DFT results

| compound | symmetry | system | functional | result | experimental value |
|---|---|---|---|---|---|
| SrFe2HfO6 | R3 | +3% biaxial strain in the (0001) plane | r²SCAN | lattice parameter a 5.542 Å; c-axis length 13.74 Å; ρ_calc 6.457 g/cm3; average nearest-neighbor distance 2.033 Å; minimum first-shell distance around Sr 2.453 Å; first-shell Sr bond distance (max.) 2.693 Å | - |
| GeSnO4 | Cmmm | - | PBEsol | volume per atom 10.8 Å3/atom | - |
| rubidium graphite (RbC8) | P6/mmm | ε_[0001] = -1%, uniaxial | LDA | density of states within about 0.2 eV of the Fermi energy 0.234 states/eV per atom; total energy per atom referenced to zero strain 0.268 meV atom⁻¹; uniaxial stress (tension positive) -0.506 GPa | - |
| MoVSe4 | P-6m2 | - | PBE | net spin moment 0.16 μB/atom | - |
| hawleyite (cadmium sulfide) | - | at a pressure of 2 GPa | PBE | linear birefringence (e-ray index minus o-ray index) 0.000 | CdS (P63mc) at ambient pressure: size of the birefringence 0.018 (single crystal, at 650 nm) |
| HfZrSiO6 | P3m1 | - | PW91 | formation energy from the elements -2.86 eV atom⁻¹ | - |
| indium suboxide (In2O) | Pn-3m | - | r2SCAN+D3(BJ) | volume per atom 20.8 Å3/atom | - |
| Rb2ClBr | P4/mmm | -1.5% biaxial strain in the (001) plane | GW (G0W0 from PBE) | calculated bandgap energy 6.46 eV | - |